DFT results

YSc6InN8 [C2/m] | SevenNet-0 (machine-learned potential) (remark: without LO-TO splitting) | highest optical phonon frequency at Γ 600 cm^-1
CBr3F [Pnma], at 6 GPa | PET-OMAD-S+D3(BJ) (machine-learned potential) (remark: without LO-TO splitting) | highest optical phonon frequency at Γ 1037 cm^-1
Pb3CdS4 [R-3m] | PET-OMAD-S (machine-learned potential) (remark: without LO-TO splitting) | highest optical phonon frequency at Γ 235 cm^-1
C10H16O5 [P1] | PET-OMAD-S+D3(BJ) (machine-learned potential) (remark: doubtful: the cell isn't fully relaxed; without LO-TO splitting) | highest optical phonon frequency at Γ 3268 cm^-1
V2Re2Mo3 [C2/m] | PET-MAD-S 1.6 (machine-learned potential) (remark: without LO-TO splitting) | highest optical phonon frequency at Γ 241 cm^-1
Ca2PtZn2 [Immm] | PET-OMat-S (machine-learned potential) (remark: without LO-TO splitting) | highest optical phonon frequency at Γ 218 cm^-1
Cd4SSeTe2 [P-4m2] | DFT-PBEsol (remark: without LO-TO splitting) | highest optical phonon frequency at Γ 241 cm^-1
TlPrCdSe3 [Cmcm] | MACE-MPA-0 (machine-learned potential) (remark: without LO-TO splitting) | highest optical phonon frequency at Γ 187 cm^-1
Al2GaPAs2 [Imm2] | GFN1-xTB (tight binding) (remark: without LO-TO splitting) | highest optical phonon frequency at Γ 399 cm^-1
LaAsS4 [I41/a] | DFT-PBEsol (remark: without LO-TO splitting) | highest optical phonon frequency at Γ 368 cm^-1
Zr6WSb2 [P-62m] | hybrid DFT (HSE06) (remark: without LO-TO splitting) | highest optical phonon frequency at Γ 217 cm^-1
GaIn4P2As3 [R3m] | PET-OMat-S (machine-learned potential) (remark: without LO-TO splitting) | highest optical phonon frequency at Γ 329 cm^-1